Simulation summary

| Compound | Space group | Method | Rh 4d orbital occupancy per atom | Centre of gravity of the occupied Rh 4d states with respect to the Fermi energy [eV] | Ga 4s orbital occupancy per atom | Centre of gravity of the occupied Ga 4s states with respect to the Fermi energy [eV] | Ga 4p orbital occupancy per atom | Centre of gravity of the occupied Ga 4p states with respect to the Fermi energy [eV] |
|---|---|---|---|---|---|---|---|---|
| monoclinic Sr3Rh2Ga4 | C2/m | DFT (r2SCAN) | 8.5 | -2.26 | 1.4 | -6.14 | 2.4 | -1.92 |